Task: estimate the HSE06 result for a Cl_N center in aluminum nitride (charge -1, spin 1/2, about Cs symmetry, nucleus: N with 4 Al at 1.87 to 1.92 Å, 3.65 Å from the atom with the most spin, mean of 2 alike).
Answer: site-projected net spin of p character (PAW sphere) 0.013 electrons

Task: estimate the HSE06 result for Al on Zn's site next to N on O's site in InGaZnO4 (P2/m) (Ga and Zn ordered in rows, charge +1, spin 1/2, on the O site with 2 Ga and 2 Zn at a mean 2.03 Å, about Cs symmetry, nucleus: O with 1 Al at 1.84 Å and 3 In at 2.22 to 2.23 Å, 2.7 Å from the atom with the most spin).
Answer: site-projected net spin of p character (PAW sphere) 0.030 electrons

Q: What does HSE06 give for the C_O-H_i associate in ordered Hf0.5Zr0.5O2 (Pc, #7) (polar orthorhombic phase, Hf and Zr in alternate (001) planes, charge 0, spin 1/2, on the O site with 2 Hf and 1 Zr at a mean 2.11 Å, about C1 symmetry, nucleus: O with 2 Hf at 2.04 to 2.19 Å and 1 Zr at 2.14 Å, 2.63 Å from the atom with the most spin) (remark: this charge is never the stable one)?
A: The site-projected net spin of p character (PAW sphere) is 0.043 electrons.

Task: estimate the HSE06 result for the Va_Ga-H_i associate in beta-gallium(III) oxide (C2/m, #12) (charge -1, spin 1/2, on the Ga site with 4 O at a mean 1.84 Å, about Cs symmetry, nucleus: O with 2 Ga at 1.98 Å, with the most spin).
Answer: site-projected net spin of p character (PAW sphere) 0.733 electrons

Q: What does HSE06 give for the O_N-Va_Ga associate in gallium(III) nitride (charge 0, spin 1, about Cs symmetry, nucleus: N with 3 Ga at 1.92 to 1.93 Å, with the most spin, mean of 2 alike) (remark: the ground state is unsure)?
A: The site-projected net spin of p character (PAW sphere) is 0.533 electrons.

Task: estimate the HSE06 result for interstitial O next to interstitial O in monoclinic ZrO2 (P21/c) (charge +1, spin 1/2, about C1 symmetry, nucleus: O with 1 O at 1.36 Å and 3 Zr at 2.20 to 2.39 Å, 1.36 Å from the atom with the most spin).
Answer: site-projected net spin of p character (PAW sphere) 0.132 electrons

Q: What does HSE06 give for As on Hf's site in monoclinic HfO2 (P21/c) (charge -2, spin 1/2, about C1 symmetry, nucleus: O with 2 Hf at 1.96 to 1.97 Å, 2.6 Å from the atom with the most spin) (remark: this charge is never the stable one)?
A: The site-projected net spin of p character (PAW sphere) is 0.024 electrons.

Q: What does HSE06 give for a Va_Al center in corundum (aluminum oxide) (charge 0, spin 3/2, about C3 symmetry, nucleus: O with 3 Al at 1.87 to 1.94 Å, with the most spin, mean of 3 alike) (remark: the ground state is unsure)?
A: The site-projected net spin of p character (PAW sphere) is 0.640 electrons.